[r2SCAN molecular dynamics] initially bare amorphous HfO2, then modified (added HF: 15.1 per nm²), recoil ejection of HfF3 from the surface, kick along the outward normal to the group HfF3 as a whole, which has 3 Hf-F bonds to the surface and whose Hf lies 1.54 Å below the highest atom, 1.19 nm² cell at 0 K, one trajectory after a recoil of 14.88 eV, the departing fragment being the kicked atoms with any ligands that hung on them, less any that have broken away (remark: may be off, as the trajectory didn't conserve energy well; a learned potential made the glass): magnetic moment within the departing fragment's atomic spheres (at 131.8 fs) = 0.00 μB, magnetic moment within the departing fragment's atomic spheres (at 154.3 fs) = 0.00 μB, magnetic moment within the departing fragment's atomic spheres (at 178.3 fs) = 0.00 μB, magnetic moment within the departing fragment's atomic spheres (at 200.8 fs) = 0.00 μB